DFT results

| Formula | Symmetry | Functional | Result |
|---|---|---|---|
| Mo2RhNiAl4 | R-3m | MACE-MPA-0 (machine-learned potential) | shear modulus (Hill average) 52.76 GPa; Young's modulus (Hill average) 143.9 GPa; elastic constant C11 268.9 GPa; elastic constant C12 137.6 GPa; elastic constant C13 116.3 GPa; elastic constant C33 307.3 GPa |
| CdMnTe2 | C2/m, #12 | MACE-MPA-0 (machine-learned potential) | shear modulus (Hill average) 18.64 GPa; Young's modulus (Hill average) 49.36 GPa; highest zone-centre vibration of the computed cell 159.8 cm⁻¹; Poisson's ratio (Hill average) 0.324; longitudinal speed of sound in a polycrystal 3.305 km/s; transverse speed of sound in a polycrystal 1.686 km/s |
| MgAl2HfO6 | P4/mmm, #123 | MACE-MPA-0 (machine-learned potential) | shear modulus (Hill average) 118.6 GPa; Young's modulus (Hill average) 296.8 GPa; elastic constant C11 348.2 GPa; elastic constant C12 118.8 GPa; elastic constant C13 120.2 GPa; elastic constant C33 376.9 GPa |
| Ag2AlInTe4 | I-4, #82 | PET-MAD-S 1.6 (machine-learned potential) | shear modulus (Hill average) 13.99 GPa; Young's modulus (Hill average) 37.87 GPa; elastic constant C11 54.55 GPa; elastic constant C12 38.22 GPa; elastic constant C13 37.38 GPa; elastic constant C33 51.86 GPa |